Computed values

DFT-PBEsol gives AgI4Ni in C2 a minimum first-shell coordination distance d_min of Ni of 2.463 Å and a longest Ni bond length in the first coordination shell of 2.471 Å. DFT-PBEsol predicts that Au2Ni in C2/m has a minimum first-shell coordination distance d_min of Ni of 2.439 Å and a longest Ni bond length in the first coordination shell of 2.828 Å. DFT-PBEsol gives Al6CoCu3Ni2 in Pm a minimum first-shell coordination distance d_min of Ni of 2.468 Å and a longest Ni bond length in the first coordination shell of 2.532 Å. DFT-r2SCAN predicts that Ni3S in C2/m has a minimum first-shell coordination distance d_min of Ni of 2.167 Å and a longest Ni bond length in the first coordination shell of 2.578 Å. DFT-r2SCAN gives Al2Ni in C2/m a minimum first-shell coordination distance d_min of Ni of 2.446 Å and a longest Ni bond length in the first coordination shell of 2.914 Å. DFT-PBEsol gives FeNi2 in P2/m a minimum first-shell coordination distance d_min of Ni of 2.439 Å and a longest Ni bond length in the first coordination shell of 2.494 Å. DFT-r2SCAN gives Rh4Ni3 in Cm a minimum first-shell coordination distance d_min of Ni of 2.538 Å and a longest Ni bond length in the first coordination shell of 2.692 Å. DFT-r2SCAN predicts that Nb2Ni2Zn3 in C2/m has a minimum first-shell coordination distance d_min of Ni of 2.408 Å and a longest Ni bond length in the first coordination shell of 2.832 Å.